ordered Rb0.5K0.5O3 in C2/m, #12 / rSCAN / density of states within about 0.2 eV of the Fermi level 1.559 states/eV per atom
ordered GeS1.5Te0.5, atomically thin sheet, +0.8% equibiaxial in-plane strain / WC / density of states within about 0.2 eV of the Fermi level 0.239 states/eV per atom
CoCuF6Rh in P312, #149 / r²SCANh / net magnetic moment 0.33 μB per atom
Al3PtW2 in R-3m, #166 / MACE-MPA-0 (machine-learned potential) (remark: without LO-TO splitting) / highest zone-center phonon frequency 396 cm⁻¹
C6N4 in P-43m, #215 / PET-OMat-S+D3(BJ) (machine-learned potential) / elastic Debye temperature 1712 K
Y4GaAlN6 in C2/m / mBEEF / mean electron effective mass 0.36 electron masses
Pd3S8Ta2 in P-3m1, #164 / HSE06+D3(BJ) / computed smallest direct gap 2.327 eV
F6InSrV in P312, #149, same cell size and shape as CaInVF6 / r2SCAN meta-GGA / largest spin moment on one atom 1.850 μB
BrCl3Cs2Cu in I4mm, #107 / DFT (PBEsol) / volume 30.0 Å³ per atom
PtS4Zr in P2/m, #10, +0.5% [001] uniaxial strain / rSCAN / mean electron effective mass 0.45 electron masses
CNiO5 in P1, #1, up-up-down-down magnetic structure / DFT-LDA / largest spin moment on one atom 0.822 μB / energy relative to the parallel start -0.214 meV per Ni atom
Be2S3Zn in Cc, #9 / HSE06 hybrid DFT / computed smallest direct gap 4.364 eV / median energy of the optical transitions 8.311 eV